Simulation summary

CsCuClBr (Cmcm, No. 63) | r2SCAN (remark: doubtful) | directional harmonic mean hole mass ⟨1/m$_h$*⟩⁻¹ 3.250 mₑ
LuTlSSe (P-6m2) | optB88-vdW (remark: doubtful: the cell isn't fully relaxed) | directional harmonic mean hole mass ⟨1/m$_h$*⟩⁻¹ 0.308 mₑ
MgSnAsP (I2$_1$2$_1$2$_1$, No. 24) | LDA | directional harmonic mean hole mass ⟨1/m$_h$*⟩⁻¹ 0.201 mₑ
ordered Zn$_{0.5}$Cd$_{0.5}$Se$_{0.25}$S$_{0.75}$ (P1, No. 1) | PBEsol | directional harmonic mean hole mass ⟨1/m$_h$*⟩⁻¹ 0.335 mₑ | modulus of rigidity (Hill average) 22.60 GPa | Hill Young's modulus E$_H$ 60.43 GPa | polycrystalline Poisson's ratio ν (Hill average) 0.337 | isotropic aggregate V$_P$ 4.266 km s⁻¹
CsScCdI6 (P312) | PBEsol (remark: doubtful) | directional harmonic mean hole mass ⟨1/m$_h$*⟩⁻¹ 1.392 mₑ
CsTl$_2$NbSe$_4$ (I$\bar{4}$2m, No. 121) | AM05 | directional harmonic mean hole mass ⟨1/m$_h$*⟩⁻¹ 0.584 mₑ
antiperovskite Mg$_3$NBi | LDA | directional harmonic mean hole mass ⟨1/m$_h$*⟩⁻¹ 0.130 mₑ
Ga$_2$Al$_4$P$_5$As (P3m1, No. 156) | LDA | directional harmonic mean hole mass ⟨1/m$_h$*⟩⁻¹ 0.342 mₑ
ordered KCuSe$_{0.5}$S$_{0.5}$ (C2/m, No. 12) | r2SCAN | directional harmonic mean hole mass ⟨1/m$_h$*⟩⁻¹ 0.273 mₑ | highest phonon frequency at q = 0 for the cell used in the calculation 295.1 cm-1 | ΔE$_{mix}$ vs. P63/mmc KCuSe and P63/mmc KCuS 2.303 meV per atom
Lu3MoO6 (R-3) | PBEsol (remark: doubtful) | directional harmonic mean hole mass ⟨1/m$_h$*⟩⁻¹ 7.307 mₑ
RbLiCaSe2 (I-4m2) | PBEsol | directional harmonic mean hole mass ⟨1/m$_h$*⟩⁻¹ 1.489 mₑ | modulus of rigidity (Hill average) 5.30 GPa | Hill Young's modulus E$_H$ 14.44 GPa | c$_{11}$ 38.90 GPa | c$_{12}$ 11.15 GPa
Li$_2$CdGeS$_2$Se$_2$ (C2, No. 5) | LDA | directional harmonic mean hole mass ⟨1/m$_h$*⟩⁻¹ 0.540 mₑ
ordered Cs$_{0.5}$Rb$_{0.5}$H$_2$As (Pm, No. 6) | BLYP | directional harmonic mean hole mass ⟨1/m$_h$*⟩⁻¹ 0.646 mₑ
Ca$_2$Nb$_2$O$_7$ (calcium pyroniobate) (C2/m, No. 12) | r²SCAN+D3(BJ) (remark: doubtful) | directional harmonic mean hole mass ⟨1/m$_h$*⟩⁻¹ 1.936 mₑ
NaCd$_2$GaSe$_2$S$_2$ (Fmm2, No. 42) | PBEsol | directional harmonic mean hole mass ⟨1/m$_h$*⟩⁻¹ 0.365 mₑ | modulus of rigidity (Hill average) 13.67 GPa | Hill Young's modulus E$_H$ 37.20 GPa | highest phonon frequency at q = 0 for the cell used in the calculation 337.9 cm-1 | ΔE$_{mix}$ vs. I$\bar{4}$2m NaCd$_2$GaS$_4$ and I$\bar{4}$2m NaCd$_2$GaSe$_4$ 3.532 meV per atom | polycrystalline Poisson's ratio ν (Hill average) 0.361
ordered Cd$_{0.5}$Zn$_{0.5}$SiAs$_2$ (I$\bar{4}$, No. 82) | PBEsol+D3 | directional harmonic mean hole mass ⟨1/m$_h$*⟩⁻¹ 0.168 mₑ
BaPb$_2$O$_3$ (C2/c, No. 15) | r2SCAN | directional harmonic mean hole mass ⟨1/m$_h$*⟩⁻¹ 0.675 mₑ | highest phonon frequency at q = 0 for the cell used in the calculation 528.1 cm-1
K$_2$BaMnBr$_6$ (P$\bar{3}$m1, No. 164) | r2SCAN (remark: doubtful) | directional harmonic mean hole mass ⟨1/m$_h$*⟩⁻¹ 2.167 mₑ
Cu$_2$ZnCl$_4$ (I$\bar{4}$2m, No. 121) | EV93 | directional harmonic mean hole mass ⟨1/m$_h$*⟩⁻¹ 2.119 mₑ
SrCaNBr (P-3m1) | r2SCAN (remark: doubtful) | directional harmonic mean hole mass ⟨1/m$_h$*⟩⁻¹ 4.571 mₑ
KAg2PSe4 (I-42m) | r2SCAN | directional harmonic mean hole mass ⟨1/m$_h$*⟩⁻¹ 0.478 mₑ
PtS$_2$O$_8$ (C2/m, No. 12) | rVV10 | directional harmonic mean hole mass ⟨1/m$_h$*⟩⁻¹ 3.939 mₑ | modulus of rigidity (Hill average) 10.24 GPa | Hill Young's modulus E$_H$ 26.57 GPa | polycrystalline Poisson's ratio ν (Hill average) 0.297
RbK₂OCl (P4/mbm, #127) | LDA | directional harmonic mean hole mass ⟨1/m$_h$*⟩⁻¹ 0.997 mₑ
MgBeSi2P4 (I-4) | r2SCAN | directional harmonic mean hole mass ⟨1/m$_h$*⟩⁻¹ 0.405 mₑ | modulus of rigidity (Hill average) 52.13 GPa | Hill Young's modulus E$_H$ 130.8 GPa | highest phonon frequency at q = 0 for the cell used in the calculation 518.0 cm-1 | polycrystalline Poisson's ratio ν (Hill average) 0.255 | isotropic aggregate V$_P$ 8.182 km s⁻¹
CdSc2O4 (Fd-3m) | v2-sregTM (remark: doubtful) | directional harmonic mean hole mass ⟨1/m$_h$*⟩⁻¹ 0.909 mₑ
B$_6$Sb$_5$P (P31m, No. 157) | HSE06 | directional harmonic mean hole mass ⟨1/m$_h$*⟩⁻¹ 0.285 mₑ
Cs$_3$SeO$_4$H (P$\bar{4}$3m, No. 215) | PBEsol | directional harmonic mean hole mass ⟨1/m$_h$*⟩⁻¹ 0.573 mₑ | modulus of rigidity (Hill average) 10.41 GPa | Hill Young's modulus E$_H$ 26.67 GPa | c$_{11}$ 33.80 GPa | c$_{12}$ 13.47 GPa
Mg$_6$TiO$_8$ (Fm$\bar{3}$m, No. 225) | PBEsol | directional harmonic mean hole mass ⟨1/m$_h$*⟩⁻¹ 1.970 mₑ | modulus of rigidity (Hill average) 103.3 GPa | Hill Young's modulus E$_H$ 249.9 GPa | c$_{11}$ 253.5 GPa | c$_{12}$ 88.16 GPa
Cu₂InBTe₂Se₂ (P1, triclinic) | PBEsol | directional harmonic mean hole mass ⟨1/m$_h$*⟩⁻¹ 0.182 mₑ | modulus of rigidity (Hill average) 29.00 GPa | Hill Young's modulus E$_H$ 76.24 GPa | highest phonon frequency at q = 0 for the cell used in the calculation 521.0 cm-1 | ΔE$_{mix}$ vs. I$\bar{4}$ Cu$_2$InBSe$_4$ and I$\bar{4}$ Cu$_2$InBTe$_4$ 11.92 meV per atom | polycrystalline Poisson's ratio ν (Hill average) 0.315
YAlO$_2$S (P4mm, No. 99) | LAK (remark: doubtful) | directional harmonic mean hole mass ⟨1/m$_h$*⟩⁻¹ 0.861 mₑ
ordered GaAlTe$_{1.5}$Se$_{1.5}$ (Cm, No. 8) | vdW-DF3-opt2 | directional harmonic mean hole mass ⟨1/m$_h$*⟩⁻¹ 0.331 mₑ
Zn$_3$Se$_2$O (Cmc2$_1$, No. 36) | PBEsol | directional harmonic mean hole mass ⟨1/m$_h$*⟩⁻¹ 0.809 mₑ | modulus of rigidity (Hill average) 31.66 GPa | Hill Young's modulus E$_H$ 84.35 GPa | highest phonon frequency at q = 0 for the cell used in the calculation 444.8 cm-1 | ΔE$_{mix}$ vs. P63mc ZnO and P63mc ZnSe 55.75 meV per atom | polycrystalline Poisson's ratio ν (Hill average) 0.332